Relaxed structures from a DFT study of interstitial H in amorphous In-Ge oxide (In:Ge = 5:1)

They can include metastable forms and reference structures, such as a clean host or a free molecule. Learned potentials proposed many of the starting structures, and made any amorphous part.

A periodic cell (Ge10HIn50O95, charge +1), relaxed in r2SCAN:
156
Lattice="12.7206 0 0 0 12.7206 0 0 0 12.7206" pbc="T T T"
In 0.925 2.884 0.046
In 4.965 3.255 0.044
O 8.165 7.027 0.206
In 6.037 6.385 0.321
O 9.613 4.528 0.407
O 6.722 4.395 0.557
O 4.722 11.662 0.699
O 0.678 9.605 0.819
Ge 9.93 12.121 0.795
O 11.767 6.819 0.874
In 0.375 11.867 0.904
In 6.797 12.412 0.905
Ge 9.963 2.758 0.96
O 5.834 8.37 0.984
In 11.349 8.942 1.07
In 7.979 9.055 1.113
O 0.481 1.194 1.281
O 10.319 0.952 1.564
In 9.707 6.226 1.574
O 8.361 2.477 1.687
O 11.161 11.056 1.718
O 1.376 4.047 1.846
O 8.598 11.29 1.829
In 3.131 5.394 1.853
O 11.292 3.312 1.997
O 4.165 3.48 1.951
O 3.159 0.674 2.138
Ge 7.487 3.95 2.065
O 9.521 8.194 2.335
O 5.425 6.115 2.392
O 2.807 7.338 2.585
In 1.754 9.234 2.73
O 3.799 9.857 2.698
In 11.903 1.517 2.882
O 8.462 5.14 2.922
In 4.277 11.838 2.897
In 5.015 8.157 2.96
O 0.874 11.29 2.974
O 6.28 12.524 3.002
In 2.754 2.539 3.113
In 12.536 4.643 3.101
O 12.205 8.749 3.127
O 6.442 3.328 3.339
O 7.1 9.113 3.349
O 10.868 6.121 3.548
In 7.868 11.025 3.792
In 11.492 10.807 3.858
O 3.082 4.751 3.974
In 5.177 4.867 4.029
O 0.96 1.844 4.068
In 7.181 1.579 4.246
Ge 11.998 7.363 4.22
O 11.345 0.181 4.331
O 0.596 6.2 4.265
In 8.668 8.04 4.348
O 9.724 9.937 4.63
In 1.313 12.485 4.627
O 8.979 2.629 4.723
O 11.642 3.634 4.696
In 2.62 6.729 4.72
In 9.67 4.566 4.832
O 4.808 7.131 4.818
O 1.744 8.642 4.787
O 3.266 11.739 4.875
O 8.185 12.627 4.899
O 3.461 1.923 5.079
H 4.455 1.966 5.177
O 8.746 6.354 5.575
O 5.526 10.5 5.598
O 0.036 11.04 5.634
In 9.814 0.908 5.704
O 5.893 1.957 5.815
O 11.599 8.036 5.777
In 0.091 2.434 5.973
O 5.614 4.75 6.043
O 8.001 8.974 6.342
Ge 3.97 11.005 6.281
In 0.648 9.192 6.413
O 1.203 0.626 6.561
O 3.025 6.223 6.73
In 5.068 6.679 6.841
In 10.075 9.585 6.88
Ge 6.58 9.814 6.877
Ge 5.894 3.259 6.964
O 10.071 11.7 6.961
In 3.14 1.392 7.111
O 11.328 1.492 7.062
O 2.868 9.828 7.063
O 8.362 1.354 7.221
O 0.431 3.985 7.338
O 10.077 4.59 7.252
In 12.117 12.194 7.386
O 4.143 12.243 7.535
O 5.412 8.727 7.577
In 8.68 6.408 7.735
O 4.469 2.851 7.927
O 11.961 9.855 7.932
O 7.201 3.794 7.997
O 6.871 11.076 8.021
Ge 11.641 4.483 8.119
In 1.719 5.693 8.167
O 1.262 8.004 8.179
O 6.583 6.453 8.284
O 9.982 7.949 8.265
In 8.571 12.381 8.367
In 9.079 2.804 8.451
O 12.378 5.982 8.647
Ge 2.67 9.014 8.673
O 2.17 1.734 8.897
In 11.92 7.975 9.112
O 3.701 7.729 9.264
O 11.015 3.478 9.435
In 5.152 11.964 9.403
O 12.406 12.311 9.481
In 5.856 8.141 9.605
O 9.405 10.848 9.59
O 9.53 1.06 9.711
O 2.704 4.956 9.796
O 2.219 10.268 9.771
In 6.708 4.855 9.89
O 8.707 5.834 9.886
In 3.462 2.962 9.952
O 7.022 12.653 10.041
In 1.667 0.116 10.187
O 7.725 8.703 10.209
O 8.2 3.369 10.421
O 5.403 10.139 10.389
In 11.194 10.808 10.501
O 3.789 0.271 10.56
In 11.345 1.252 10.633
O 5.302 3.525 10.698
O 12.311 9.149 10.809
In 7.715 10.701 10.781
O 5.651 6.504 10.934
O 11.033 6.539 10.968
O 0.518 1.661 11.143
In 10.007 4.453 11.077
In 3.312 6.527 11.106
In 9.147 7.585 11.103
In 7.851 1.51 11.239
O 1.176 7.022 11.516
In 1.546 9.386 11.642
O 10.171 2.376 11.983
O 12.451 4.476 12.001
Ge 12.442 6.214 12.046
O 3.367 8.504 12.048
O 2.994 2.451 12.139
O 1.813 11.757 12.106
O 11.255 12.129 12.149
O 9.802 9.285 12.358
O 8.601 12.568 12.358
In 4.891 9.808 12.47
O 6.165 1.423 12.611
In 3.45 0.418 12.698
O 3.993 5.424 12.711
O 6.946 10.465 12.662

A periodic cell (Ge10HIn50O95, charge +1), relaxed in HSE06:
156
Lattice="12.7206 0 0 0 12.7206 0 0 0 12.7206" pbc="T T T"
In 4.965 3.24 0.04
In 0.949 2.872 0.051
O 8.151 7.016 0.224
In 6.026 6.382 0.325
O 9.636 4.531 0.425
O 6.708 4.394 0.57
O 4.716 11.639 0.684
O 0.675 9.6 0.812
Ge 9.924 12.125 0.796
O 11.75 6.835 0.865
In 0.376 11.849 0.91
In 6.784 12.398 0.89
Ge 9.972 2.764 0.976
O 5.832 8.371 0.982
In 11.344 8.941 1.084
In 7.982 9.048 1.113
O 0.487 1.176 1.266
O 10.326 0.952 1.554
In 9.705 6.228 1.585
O 8.375 2.493 1.7
O 11.17 11.063 1.711
O 8.612 11.272 1.813
O 4.147 3.468 1.926
O 1.384 4.02 1.876
In 3.132 5.38 1.859
O 11.286 3.289 2.041
O 3.181 0.664 2.134
Ge 7.492 3.956 2.065
O 5.436 6.124 2.396
O 9.505 8.18 2.352
O 2.816 7.332 2.58
In 1.76 9.226 2.729
O 3.795 9.853 2.719
In 11.924 1.483 2.859
O 8.464 5.139 2.922
In 4.284 11.825 2.889
In 5.009 8.155 2.952
O 0.877 11.292 2.981
O 6.28 12.493 2.977
In 2.767 2.525 3.112
In 12.543 4.621 3.116
O 12.212 8.751 3.119
O 6.439 3.337 3.332
O 7.106 9.135 3.349
O 10.889 6.115 3.537
In 7.876 11.046 3.764
In 11.505 10.819 3.852
O 3.117 4.758 3.967
In 5.196 4.889 4.03
O 0.958 1.838 4.066
O 0.615 6.207 4.222
Ge 12.013 7.358 4.197
O 11.335 0.182 4.315
In 7.198 1.623 4.269
In 8.661 8.065 4.349
O 9.744 9.95 4.619
In 1.324 12.49 4.635
O 11.657 3.683 4.74
In 2.63 6.726 4.711
O 8.98 2.662 4.769
In 9.68 4.589 4.839
O 4.808 7.138 4.816
O 1.752 8.635 4.779
O 8.209 12.663 4.837
O 3.27 11.748 4.883
O 3.459 1.929 5.087
H 4.447 1.968 5.18
O 8.765 6.381 5.571
O 5.519 10.513 5.63
O 0.047 11.058 5.633
In 9.815 0.912 5.703
O 11.627 8.038 5.747
O 5.896 1.976 5.818
In 0.087 2.443 5.973
O 5.634 4.763 6.037
O 8.007 9.019 6.318
Ge 3.968 11.022 6.293
In 0.655 9.2 6.387
O 1.213 0.649 6.558
O 3.025 6.215 6.722
In 5.064 6.682 6.833
In 10.084 9.593 6.843
Ge 6.584 9.822 6.882
O 11.342 1.47 7.032
Ge 5.875 3.274 6.963
O 10.071 11.696 6.976
In 3.139 1.395 7.122
O 2.883 9.841 7.08
O 8.392 1.342 7.238
O 10.063 4.61 7.269
O 0.405 3.984 7.359
In 12.116 12.2 7.381
O 4.15 12.255 7.543
O 5.446 8.707 7.576
In 8.682 6.418 7.738
O 4.439 2.885 7.905
O 11.965 9.853 7.892
O 7.171 3.761 8.023
O 6.882 11.073 8.031
Ge 11.621 4.5 8.133
In 1.706 5.697 8.149
O 1.265 8.003 8.143
O 9.989 7.955 8.216
O 6.585 6.434 8.269
In 8.581 12.377 8.384
In 9.058 2.805 8.468
O 12.373 5.997 8.641
Ge 2.662 9 8.668
O 2.207 1.734 8.922
In 11.916 7.993 9.059
O 3.706 7.731 9.257
O 10.982 3.502 9.438
In 5.149 11.95 9.414
O 12.408 12.314 9.474
In 5.87 8.118 9.597
O 9.403 10.867 9.627
O 9.524 1.069 9.728
O 2.687 4.989 9.786
O 2.189 10.216 9.784
In 3.448 3.015 9.943
In 6.702 4.853 9.89
O 8.688 5.83 9.892
O 7.016 12.633 10.047
In 1.652 0.149 10.211
O 7.741 8.672 10.206
O 8.179 3.355 10.435
O 5.423 10.117 10.38
In 11.207 10.816 10.484
O 3.768 0.193 10.574
In 11.322 1.237 10.672
O 5.277 3.55 10.701
O 12.281 9.137 10.768
In 7.695 10.666 10.759
O 5.653 6.502 10.936
O 11.007 6.482 10.992
O 0.49 1.673 11.142
In 9.968 4.445 11.087
In 3.305 6.54 11.111
In 9.142 7.561 11.136
In 7.833 1.491 11.237
O 1.157 7.032 11.524
In 1.519 9.344 11.636
O 10.185 2.398 11.999
O 12.517 4.483 12.049
O 3.362 8.513 12.034
O 2.997 2.425 12.121
Ge 12.432 6.209 12.054
O 1.786 11.774 12.109
O 11.227 12.115 12.139
O 9.796 9.239 12.392
O 8.586 12.599 12.39
In 4.899 9.794 12.454
O 6.159 1.417 12.606
O 6.957 10.455 12.649
In 3.441 0.392 12.695
O 3.98 5.446 12.717

A periodic cell (Ge10HIn50O95, charge +1), relaxed in r2SCAN:
156
Lattice="12.7206 0 0 0 12.7206 0 0 0 12.7206" pbc="T T T"
In 0.897 2.862 0.027
O 3.98 5.406 0.001
In 4.96 3.231 0.088
O 8.127 6.987 0.207
In 6.022 6.358 0.336
O 9.615 4.511 0.367
O 6.701 4.361 0.622
O 4.713 11.647 0.72
Ge 9.94 12.09 0.729
O 0.656 9.575 0.79
Ge 9.984 2.739 0.894
O 11.746 6.779 0.873
In 0.345 11.845 0.854
In 6.808 12.411 0.917
O 5.808 8.361 0.983
In 11.33 8.908 1.026
In 7.953 9.032 1.121
O 0.51 1.166 1.253
O 10.376 0.929 1.451
O 8.398 2.412 1.622
In 9.668 6.192 1.568
O 11.152 11.019 1.658
O 1.373 4.029 1.847
O 8.604 11.323 1.819
O 11.331 3.282 1.91
In 3.106 5.426 1.853
O 4.159 3.5 2.022
Ge 7.517 3.846 2.083
O 3.224 0.709 2.174
O 9.486 8.149 2.345
O 5.404 6.137 2.407
O 2.783 7.359 2.568
In 1.725 9.222 2.703
O 3.767 9.871 2.781
In 11.883 1.488 2.853
O 8.484 5.053 2.919
O 0.858 11.244 2.936
In 4.306 11.833 2.909
In 5.013 8.183 2.974
O 6.295 12.515 3.022
In 2.643 2.549 3.051
In 12.496 4.65 3.059
O 12.166 8.724 3.099
O 6.457 3.23 3.347
O 7.091 9.132 3.34
O 10.852 6.089 3.555
In 11.452 10.768 3.81
In 7.885 11.046 3.785
In 5.175 4.786 3.945
O 0.957 1.65 3.968
O 3.076 4.806 3.973
O 11.241 0.117 4.233
O 0.59 6.196 4.232
Ge 11.982 7.349 4.211
In 7.067 1.526 4.436
In 8.642 8.036 4.354
O 11.685 3.528 4.619
O 9.699 9.927 4.63
In 1.303 12.37 4.62
O 8.916 2.613 4.731
In 2.613 6.771 4.72
In 9.681 4.525 4.836
O 4.765 7.207 4.831
O 1.692 8.656 4.781
O 3.349 11.947 4.918
O 8.14 12.588 5.002
O 2.614 2.744 5.557
H 2.947 3.656 5.62
O 8.717 6.332 5.553
O 5.502 10.512 5.596
O 12.695 11.002 5.607
In 9.841 0.921 5.663
O 11.573 8.02 5.766
O 5.616 1.928 5.862
In 0.325 2.454 5.912
O 5.579 4.746 5.976
O 7.981 8.969 6.343
Ge 3.974 11.063 6.296
In 0.599 9.178 6.421
O 1.298 0.523 6.553
O 3.013 6.159 6.714
In 5.051 6.678 6.814
O 11.437 1.527 6.916
In 10.05 9.611 6.894
Ge 6.558 9.815 6.867
Ge 5.822 3.28 6.951
O 2.851 9.879 7.045
O 10.103 11.729 6.959
In 3.226 1.432 7.12
O 8.357 1.363 7.176
O 10.069 4.583 7.2
O 0.43 4.012 7.32
In 12.159 12.262 7.321
O 5.394 8.729 7.575
O 4.172 12.274 7.568
In 8.647 6.41 7.704
O 7.171 3.803 7.946
O 4.44 2.969 7.992
O 11.932 9.843 7.971
O 6.863 11.079 8.006
Ge 11.629 4.47 8.074
In 1.701 5.688 8.173
O 9.953 7.941 8.242
O 1.256 8.003 8.152
O 6.547 6.444 8.271
In 8.559 12.38 8.327
In 9.041 2.814 8.418
O 12.35 5.972 8.64
Ge 2.659 9.026 8.646
O 2.207 1.724 8.903
In 11.88 7.942 9.113
O 3.679 7.738 9.253
O 10.986 3.475 9.39
In 5.169 11.957 9.43
O 12.443 12.346 9.412
O 9.409 10.835 9.545
In 5.841 8.145 9.6
O 9.536 1.058 9.652
O 2.673 4.967 9.82
O 2.182 10.262 9.757
In 6.666 4.846 9.868
O 8.674 5.828 9.86
In 3.439 2.981 9.99
O 7.041 12.643 10.031
In 1.695 0.11 10.168
O 7.71 8.713 10.21
In 11.262 10.82 10.33
O 8.165 3.359 10.38
O 5.382 10.127 10.39
O 3.806 0.258 10.591
In 11.348 1.248 10.583
O 5.284 3.533 10.741
O 12.27 9.127 10.81
In 7.775 10.708 10.813
O 5.634 6.505 10.937
In 9.977 4.45 11.03
O 11.005 6.525 10.964
O 0.517 1.652 11.114
In 3.309 6.528 11.112
In 9.104 7.564 11.105
In 7.858 1.501 11.224
O 1.154 7.012 11.517
In 1.524 9.355 11.62
O 10.143 2.365 11.909
O 12.453 4.457 11.974
Ge 12.422 6.192 12.035
O 3.353 8.497 12.049
O 1.816 11.743 12.093
O 11.258 12.079 12.065
O 2.99 2.441 12.182
O 8.604 12.521 12.299
O 9.729 9.236 12.389
In 4.886 9.803 12.457
O 6.179 1.411 12.616
In 3.432 0.396 12.717
O 6.934 10.462 12.668

A periodic cell (Ge10HIn50O95, charge +1), relaxed in HSE06:
156
Lattice="12.7206 0 0 0 12.7206 0 0 0 12.7206" pbc="T T T"
In 4.885 3.254 0.115
O 3.949 5.4 0.053
O 8.114 6.967 0.24
O 9.592 4.54 0.359
In 6.002 6.318 0.386
O 6.651 4.328 0.642
O 4.805 11.534 0.676
O 0.693 9.604 0.799
Ge 9.958 12.175 0.771
Ge 10.03 2.779 0.876
O 11.744 6.809 0.861
In 6.826 12.36 0.915
O 5.83 8.303 1.027
In 11.374 8.945 1.034
In 0.453 11.937 0.951
In 7.996 8.995 1.14
O 0.611 1.338 1.352
O 10.489 1.001 1.455
O 8.423 2.41 1.528
In 9.693 6.188 1.583
O 11.227 11.093 1.642
O 1.331 4.092 1.757
O 8.676 11.338 1.821
O 11.314 3.367 1.932
In 3.082 5.398 1.928
O 3.23 0.483 1.964
O 4.037 3.388 2.065
Ge 7.548 3.819 2.052
O 9.499 8.12 2.371
In 2.368 2.25 2.512
O 5.343 6.033 2.482
O 2.775 7.341 2.582
In 1.74 9.212 2.7
O 3.777 9.816 2.744
O 8.498 5.016 2.902
In 4.346 11.744 2.868
In 11.854 1.624 2.981
In 4.998 8.119 2.986
O 0.893 11.264 2.963
O 6.308 12.452 2.996
In 12.536 4.677 3.079
O 12.167 8.739 3.087
O 6.479 3.138 3.27
O 7.124 9.157 3.316
O 10.873 6.074 3.577
In 11.474 10.811 3.79
In 7.919 11.056 3.769
In 5.078 4.527 3.914
O 1.04 1.612 3.997
O 3.045 4.831 4.06
O 11.221 0.14 4.222
O 0.598 6.226 4.226
Ge 11.988 7.368 4.197
In 8.636 8.066 4.353
In 7.115 1.539 4.462
O 11.742 3.443 4.561
O 9.73 9.95 4.604
In 1.333 12.358 4.678
O 8.954 2.63 4.752
In 9.665 4.557 4.832
In 2.635 6.8 4.753
O 1.676 8.667 4.769
O 4.713 7.397 4.896
O 3.366 11.887 4.87
O 8.175 12.608 4.967
H 2.774 3.671 5.399
O 8.686 6.367 5.529
O 5.53 10.537 5.633
O 12.686 11.015 5.601
In 9.863 0.917 5.694
O 11.581 8.04 5.743
O 5.644 1.996 5.814
O 2.446 2.898 5.901
O 5.575 4.743 5.94
In 0.363 2.469 5.958
O 8.002 9.026 6.316
Ge 3.985 11.069 6.283
In 0.607 9.188 6.405
O 1.337 0.473 6.611
O 3.021 6.23 6.759
In 5.07 6.675 6.774
In 10.077 9.617 6.838
O 11.491 1.482 6.895
Ge 6.573 9.816 6.879
Ge 5.824 3.303 6.952
O 10.1 11.724 6.995
O 10.056 4.685 7.128
O 2.885 9.893 7.061
O 8.392 1.356 7.202
In 3.2 1.457 7.188
O 0.343 4.076 7.32
In 12.169 12.232 7.352
O 4.2 12.299 7.529
O 5.444 8.711 7.59
In 8.645 6.431 7.696
O 11.938 9.85 7.925
O 4.514 2.903 8.04
O 7.169 3.798 7.964
O 6.888 11.065 8.035
Ge 11.565 4.564 8.056
In 1.681 5.661 8.146
O 1.258 8.024 8.129
O 9.963 7.955 8.185
O 6.545 6.409 8.257
In 8.578 12.378 8.361
In 8.997 2.805 8.478
Ge 2.661 9.011 8.644
O 12.342 6.019 8.663
O 2.207 1.763 8.972
In 11.877 7.988 9.076
O 10.885 3.542 9.319
O 3.688 7.75 9.28
In 5.166 11.899 9.375
O 12.414 12.308 9.448
In 5.841 8.081 9.589
O 9.393 10.863 9.62
O 9.473 1.07 9.7
O 2.659 4.997 9.819
O 2.205 10.234 9.77
In 6.676 4.84 9.893
O 8.672 5.799 9.865
In 3.45 3.043 9.986
O 7 12.609 10.057
In 1.653 0.146 10.202
O 7.729 8.627 10.168
O 5.449 10.093 10.391
In 11.228 10.798 10.415
O 3.785 0.165 10.508
O 8.129 3.328 10.454
In 11.275 1.161 10.628
In 7.689 10.618 10.732
O 5.276 3.547 10.776
O 12.294 9.137 10.782
In 9.994 4.457 11.034
O 5.63 6.484 10.973
O 10.987 6.555 10.962
O 0.438 1.629 11.116
In 3.298 6.533 11.142
In 7.683 1.492 11.237
In 9.092 7.525 11.152
O 1.159 7.047 11.539
In 1.545 9.382 11.629
O 10.327 2.476 11.913
O 12.442 4.525 11.904
Ge 12.409 6.253 12.019
O 3.368 8.497 12.049
O 1.799 11.794 12.106
O 11.189 12.118 12.068
O 2.963 2.415 12.164
O 9.777 9.178 12.415
O 8.568 12.71 12.428
In 4.956 9.711 12.457
In 3.638 0.335 12.581
O 5.97 1.333 12.621
In 0.842 2.934 12.619
O 7.033 10.398 12.653

A periodic cell (Ge10HIn50O95, charge +1), relaxed in r2SCAN:
156
Lattice="12.7206 0 0 0 12.7206 0 0 0 12.7206" pbc="T T T"
In 0.94 2.92 0.006
In 4.944 3.247 0.009
O 6.918 10.465 0
O 8.151 7.001 0.234
In 6.024 6.373 0.318
O 9.594 4.515 0.427
O 6.698 4.376 0.559
O 4.72 11.709 0.684
O 0.681 9.62 0.833
Ge 9.931 12.096 0.751
O 11.727 6.843 0.86
In 0.38 11.858 0.875
In 6.79 12.431 0.909
Ge 9.937 2.747 0.968
O 5.819 8.354 0.977
In 7.948 9.035 1.147
In 11.331 8.954 1.079
O 0.455 1.2 1.171
O 10.298 0.935 1.509
In 9.698 6.216 1.603
O 8.344 2.457 1.721
O 11.159 11.063 1.696
O 1.313 4.114 1.797
In 3.08 5.373 1.838
O 8.583 11.36 1.84
O 4.099 3.46 1.9
O 3.077 0.651 2.102
O 11.228 3.277 2.06
Ge 7.452 3.924 2.069
O 5.415 6.124 2.379
O 9.502 8.191 2.359
O 3.786 9.858 2.537
O 2.797 7.319 2.599
In 1.751 9.261 2.746
In 11.916 1.434 2.792
O 8.416 5.12 2.934
In 4.981 8.162 2.939
In 4.231 11.849 2.892
O 0.861 11.399 2.99
O 6.231 12.555 3.003
O 12.214 8.762 3.119
In 2.801 2.516 3.181
In 12.51 4.575 3.154
O 6.361 3.317 3.324
O 7.096 9.139 3.348
O 10.854 6.145 3.538
In 7.893 11.046 3.799
In 11.557 10.845 3.864
O 0.83 2.031 4
O 3.087 4.697 3.998
In 5.17 4.92 4.014
In 7 1.555 4.232
Ge 12.004 7.366 4.211
O 11.243 0.202 4.287
O 0.579 6.173 4.277
In 8.676 8.063 4.354
O 9.747 9.982 4.614
In 1.496 12.653 4.611
In 2.594 6.709 4.718
O 8.796 2.64 4.825
O 11.516 3.744 4.788
In 9.567 4.571 4.829
O 4.779 7.152 4.811
O 1.708 8.617 4.777
O 3.188 11.404 4.802
O 3.278 1.392 4.904
O 8.05 12.637 4.977
In 9.751 0.908 5.614
O 8.726 6.376 5.588
O 5.546 10.481 5.588
O 0.082 11.106 5.625
O 11.608 8.078 5.76
In 12.701 2.479 5.953
O 5.715 4.817 5.99
O 6.066 1.886 6.083
O 8.028 8.999 6.333
Ge 3.972 10.948 6.269
In 0.663 9.251 6.41
O 1.088 0.727 6.542
O 3.03 6.202 6.722
In 5.057 6.721 6.842
In 10.111 9.593 6.843
H 7.363 1.435 6.854
Ge 6.6 9.825 6.867
In 3.205 1.434 6.96
O 11.154 1.571 7.036
Ge 5.847 3.365 6.97
O 10.05 11.731 6.954
O 2.885 9.767 7.072
O 8.26 1.296 7.291
O 10.023 4.59 7.328
In 12.102 12.282 7.312
O 0.4 3.981 7.356
O 4.124 12.219 7.492
O 5.441 8.742 7.59
O 4.329 3.072 7.801
In 8.667 6.436 7.753
O 11.957 9.887 7.949
O 7.178 3.778 8.032
O 6.872 11.101 8
Ge 11.622 4.492 8.145
In 1.702 5.691 8.152
O 1.241 7.993 8.169
O 9.986 7.965 8.237
O 6.569 6.456 8.285
In 8.607 12.292 8.434
In 9.095 2.841 8.461
O 12.364 5.989 8.655
Ge 2.654 8.986 8.681
O 2.275 1.683 8.801
In 11.905 7.978 9.111
O 3.703 7.707 9.252
In 5.16 11.932 9.387
O 12.424 12.384 9.408
O 11.026 3.481 9.471
O 9.552 1.078 9.639
In 5.856 8.159 9.629
O 9.44 10.806 9.642
O 2.651 4.962 9.809
O 2.192 10.243 9.766
In 3.441 2.988 9.893
In 6.708 4.867 9.903
O 8.692 5.851 9.912
O 7.042 12.63 10.041
In 1.695 0.142 10.127
O 7.729 8.721 10.232
O 8.207 3.371 10.413
O 5.399 10.134 10.417
In 11.304 10.851 10.389
O 3.805 0.237 10.552
In 11.356 1.282 10.633
O 5.29 3.515 10.655
O 12.296 9.145 10.823
O 5.648 6.502 10.934
In 7.765 10.702 10.877
O 11.02 6.565 10.959
O 0.548 1.721 11.061
In 10.005 4.467 11.098
In 3.301 6.526 11.105
In 9.134 7.595 11.145
In 7.863 1.506 11.226
O 1.165 7.02 11.539
In 1.539 9.379 11.649
O 10.126 2.359 11.978
O 12.39 4.485 11.992
Ge 12.419 6.226 12.049
O 3.364 8.503 12.036
O 2.99 2.45 12.082
O 1.787 11.757 12.052
O 11.268 12.124 12.097
O 8.606 12.509 12.296
O 9.734 9.287 12.424
In 4.862 9.824 12.508
O 6.212 1.448 12.607
In 3.402 0.414 12.677
O 3.983 5.42 12.705

A periodic cell (Ge10HIn50O95, charge +1), relaxed in HSE06:
156
Lattice="12.7206 0 0 0 12.7206 0 0 0 12.7206" pbc="T T T"
In 0.95 2.904 0.019
In 4.937 3.235 0.011
O 8.137 6.994 0.245
In 6.011 6.372 0.323
O 9.612 4.522 0.433
O 6.679 4.377 0.571
O 4.718 11.68 0.678
O 0.679 9.618 0.827
Ge 9.924 12.111 0.754
O 11.717 6.855 0.851
In 0.38 11.851 0.891
In 6.782 12.417 0.898
Ge 9.941 2.756 0.975
O 5.814 8.356 0.978
In 7.95 9.025 1.146
In 11.329 8.953 1.094
O 0.454 1.189 1.179
O 10.3 0.946 1.504
In 9.698 6.219 1.604
O 8.346 2.474 1.709
O 11.164 11.071 1.688
O 1.319 4.09 1.825
In 3.075 5.359 1.845
O 8.591 11.354 1.826
O 4.083 3.451 1.888
O 3.107 0.644 2.105
O 11.222 3.27 2.08
Ge 7.452 3.93 2.066
O 5.439 6.129 2.389
O 9.49 8.176 2.369
O 2.808 7.312 2.596
O 3.786 9.854 2.586
In 1.759 9.254 2.744
In 11.917 1.43 2.788
O 8.428 5.112 2.927
In 4.972 8.153 2.933
In 4.245 11.839 2.89
O 0.869 11.398 2.998
O 6.237 12.556 2.986
O 12.224 8.764 3.111
In 2.804 2.506 3.184
In 12.51 4.573 3.155
O 6.368 3.326 3.323
O 7.111 9.158 3.345
O 10.876 6.141 3.52
In 7.924 11.053 3.779
In 11.574 10.857 3.856
O 0.821 2.01 4.007
O 3.111 4.708 3.988
In 5.181 4.928 4.015
In 7.021 1.567 4.224
O 0.594 6.182 4.241
Ge 12.015 7.364 4.19
O 11.227 0.197 4.262
In 8.67 8.075 4.353
O 9.77 9.986 4.599
In 1.5 12.662 4.623
In 2.602 6.708 4.711
O 8.819 2.645 4.815
O 11.533 3.774 4.804
In 9.576 4.574 4.816
O 4.782 7.148 4.81
O 1.725 8.617 4.77
O 3.208 11.45 4.821
O 3.254 1.433 4.931
O 8.072 12.649 4.938
In 9.757 0.909 5.606
O 8.745 6.384 5.577
O 5.54 10.49 5.621
O 0.088 11.123 5.622
O 11.631 8.078 5.732
In 12.702 2.486 5.955
O 5.7 4.805 5.993
O 6.105 1.895 6.072
O 8.034 9.034 6.307
Ge 3.974 10.966 6.284
In 0.67 9.259 6.381
O 1.09 0.735 6.553
O 3.026 6.2 6.717
In 5.054 6.711 6.835
In 10.118 9.6 6.808
H 7.393 1.444 6.851
Ge 6.606 9.827 6.873
In 3.186 1.429 6.98
O 11.173 1.545 7.005
Ge 5.843 3.354 6.966
O 10.05 11.726 6.97
O 2.896 9.787 7.09
O 8.282 1.3 7.292
O 10.008 4.595 7.346
In 12.102 12.284 7.315
O 0.373 3.986 7.367
O 4.135 12.231 7.505
O 5.474 8.716 7.587
O 4.333 3.046 7.795
In 8.671 6.437 7.751
O 11.961 9.878 7.9
O 6.888 11.088 8.012
O 7.152 3.757 8.052
In 1.688 5.702 8.138
O 1.245 7.994 8.136
Ge 11.604 4.506 8.158
O 9.988 7.968 8.192
O 6.575 6.438 8.27
In 8.613 12.296 8.439
In 9.07 2.852 8.484
O 12.355 6.005 8.645
Ge 2.646 8.976 8.678
O 2.295 1.689 8.834
In 11.901 8.002 9.055
O 3.708 7.716 9.251
In 5.154 11.931 9.398
O 12.416 12.375 9.413
O 11.002 3.502 9.476
O 9.543 1.091 9.643
In 5.87 8.139 9.618
O 9.432 10.834 9.677
O 2.648 4.993 9.79
O 2.167 10.198 9.781
In 3.432 3.03 9.887
In 6.7 4.867 9.904
O 8.677 5.844 9.913
O 7.034 12.622 10.04
In 1.673 0.176 10.16
O 7.74 8.695 10.235
O 8.184 3.36 10.431
O 5.426 10.123 10.406
In 11.295 10.855 10.404
O 3.78 0.171 10.569
In 11.33 1.27 10.66
O 5.262 3.545 10.666
O 12.272 9.137 10.777
In 7.735 10.679 10.85
O 5.648 6.504 10.936
O 10.995 6.514 10.981
O 0.512 1.725 11.072
In 9.975 4.463 11.103
In 3.296 6.54 11.11
In 7.841 1.493 11.229
In 9.13 7.574 11.169
O 1.151 7.029 11.544
In 1.513 9.346 11.644
O 10.135 2.381 11.987
O 12.449 4.489 12.027
O 3.359 8.516 12.025
O 2.987 2.426 12.075
Ge 12.41 6.221 12.052
O 1.761 11.777 12.064
O 11.24 12.124 12.096
O 8.589 12.537 12.32
O 9.74 9.245 12.448
In 4.875 9.811 12.486
O 6.195 1.437 12.602
In 3.401 0.389 12.681
O 3.968 5.445 12.716
O 6.933 10.454 12.708
